DFT results

3C-SiC, (C_Si–B_Si) defect complex, 3C polytype, charge 0, spin 1/2, about Cs symmetry, nucleus: C with 1 B at 1.64 Å and 3 Si at 1.90 to 1.91 Å, 3.18 Å from the atom with the most spin, mean of 2 alike
functional: r2SCAN on HSE06 geometries
remark: in a test radical the isotropic part was over 25% off the all-electron value
isotropic ¹³C hyperfine coupling a: 11.2 MHz
axial ¹³C hyperfine coupling b (A∥ = a + 2b): 3.16 MHz

diamond (C), (Mg_C–Be_C) defect complex, charge -1, spin 1/2, about Cs symmetry, nucleus: C with 3 C at 1.49 to 1.50 Å and 1 Mg at 2.01 Å, with the most spin
functional: PBEsol on HSE06 geometries
isotropic ¹³C hyperfine coupling a: 83.5 MHz
axial ¹³C hyperfine coupling b (A∥ = a + 2b): 43.5 MHz
net spin on the atom (in its Voronoi cell): 0.373 electrons